crystal  case  method  remark  result
gaseous ZnMe2(PH3)⁺  doublet, cation of: dimethyl(phosphine)zinc  ωB97X-D3(BJ)  -  maximum Hirshfeld spin population on a single CH3 ligand 0.68; Hirshfeld fragment spin of the phosphane ligand 0.01
Y/F co-doped o-HfO2 (nonpolar Pbcn, Y on 12.5% of cation sites, F on 6.25% of anion sites)  fully relaxed, single Hf28Y4O60F4 SQS  DFT (r2SCAN)  not checked against measurements  ΔE vs. Pca2_1 31.3 meV per formula unit
H solute at the Σ9(114)[1-10] STGB in fcc Ir  1 solute atom per 1.25 nm²  RPBE  the same calculation in r2SCAN missed its lab check  energy change on moving the solute from an interstitial site in bulk Ir to the most stable segregation site -0.71 eV
2H-MoSe2 (P63/mmc) with Nb on 12.5% of the Mo sites (2.0×10²¹ cm⁻³)  bulk layered crystal, periodic array of neutral dopants, at the undoped r2SCAN+rVV10 lattice, no spin-orbit coupling  r2SCAN on r2SCAN+rVV10 geometries  not checked against measurements  ΔE_C on doping, lowest sublevel of the split edge 0.077 eV; spectral weight of the lowest level of the split conduction band edge 81 %; doping-induced shift of the second-lowest level of the split conduction band edge 0.187 eV; spectral weight of the second-lowest CBM-derived level 12 %
the gas-phase protolysis HfI4 + HCl → HfClI3 + HI  -  ωB97X-D3(BJ)  -  interatomic distance R(Hf-Cl) of the newly created bond in the first product 2.31 Å; Mayer bond order (MBO) of the newly formed Hf–Cl bond in the first product 1.20; Hirshfeld partial charge on the Hf atom of the first product 0.45 e; distance between the newly bonded H and I atoms in the second product 1.61 Å; MBO of the newly formed H–I bond in product 2 0.99
the reaction P2* → 2 P* on Ni-terminated δ-Ni2Si(100) (axes b < a < c)  -  RPBE//rev-vdW-DF2  the saddle has no imaginary mode on a rigid slab; the barrier may be too low, as DFT didn't follow the whole path  E_TS − E_IS, with the adsorbed reactant as initial state 0.16 eV
a-InGaZnO (In:Ga:Zn = 1:1:4)  O atom (bonded to 4 Zn; 3.66 Å from the defect) at an O vacancy (charge 0; the missing O was bonded to 1 In, 1 Ga and 1 Zn; nearest metals In at 1.9 Å, Zn at 2.0 Å, Ga at 2.0 Å, Zn at 3.2 Å and Zn at 3.3 Å)  HSE06 on r2SCAN geometries  such values missed their lab check; a learned potential made the glass; it may ionize in a larger cell  ¹⁷O quadrupolar coupling constant C_Q 2.35 MHz
gas-phase dissociative electron attachment e⁻ + IrCp(OH2) → IrCp⁻ + H2O  -  r2SCAN-D4//ωB97X-D3(BJ)  not checked against measurements; a ground state's spin is unsure  thermodynamic threshold (T = 0 K) -0.27 eV